Computed values

B2GP-PLYP-D3(BJ)//ωB97X-D3(BJ) predicts that the gas-phase dissociative ionization e⁻ + Ir(CO)(NO) → Ir(NO) + CO⁺ + 2 e⁻ (remark: not checked against measurements) has a thermochemical threshold E_th(0 K) of 16.56 eV.

B2GP-PLYP-D3(BJ)//ωB97X-D3(BJ) gives the electron-induced heterolytic dissociation GeCl2(OH2) → GeCl2⁻ + H2O⁺ in the gas phase (remark: not checked against measurements) a thermochemical threshold E_th(0 K) of 11.57 eV.

B2GP-PLYP-D3(BJ)//ωB97X-D3(BJ) gives dissociative ionization of gaseous InCl3(CO) to InCl3⁺ + CO + 2e⁻ by electron impact (remark: not checked against measurements) a thermochemical threshold E_th(0 K) of 11.37 eV.

ωB97M-V//ωB97X-D3(BJ) predicts that the gas-phase DEA reaction RhF3 + e⁻ → RhF2 + F⁻ (remark: not checked against measurements) has a thermochemical threshold E_th(0 K) of -0.94 eV.

ωB97M-V//ωB97X-D3(BJ) gives the gas-phase ion-pair formation e⁻ + Nb(OMe) → Nb⁺ + OCH3⁻ + e⁻ (remark: not checked against measurements; an atom's spin-orbit lowering may be too small) a thermochemical threshold E_th(0 K) of 9.26 eV.

r2SCAN-D4//ωB97X-D3(BJ) gives the gas-phase dissociative electron attachment e⁻ + Si2H5(NiPr2) → SiH3SiH2N(CH(CH3)2)CHCH3 + CH3⁻ (parent molecule: (diisopropylamino)disilane) (remark: not checked against measurements) a thermochemical threshold E_th(0 K) of 3.14 eV.

B2GP-PLYP-D3(BJ)//ωB97X-D3(BJ) predicts that the gas-phase dissociative ionization e⁻ + Ir(C5Me5)(CO) → Ir(CO) + C5Me5⁺ + 2 e⁻ (remark: not checked against measurements; a ground state's spin is unsure) has a thermochemical threshold E_th(0 K) of 10.24 eV.

PBE0-D3(BJ)//ωB97X-D3(BJ) predicts that electron-impact ion-pair formation from gas-phase CF2Cl2 giving CF2Cl⁺ and Cl⁻ (remark: not checked against measurements) has a thermochemical threshold E_th(0 K) of 8.39 eV.

ωB97M-V//ωB97X-D3(BJ) gives the gas-phase dissociative electron attachment e⁻ + SiBrI2 → SiI2 + Br⁻ (remark: not checked against measurements) a thermochemical threshold E_th(0 K) of -1.11 eV.

B2GP-PLYP-D3(BJ)//ωB97X-D3(BJ) predicts that the gas-phase DEA reaction InFCl2 + e⁻ → InFCl + Cl⁻ (remark: not checked against measurements) has a thermochemical threshold E_th(0 K) of 0.06 eV.

ωB97M-V//ωB97X-D3(BJ) predicts that the gas-phase dissociative electron attachment e⁻ + Ir(chd) → Ir⁻ + chd (chd: 1,3-cyclohexadiene) (remark: not checked against measurements) has a thermochemical threshold E_th(0 K) of 0.69 eV.

r2SCAN-D4//ωB97X-D3(BJ) predicts that the gas-phase dissociative electron attachment e⁻ + InH2Cl → InHCl⁻ + H (remark: not checked against measurements) has a thermochemical threshold E_th(0 K) of 0.71 eV.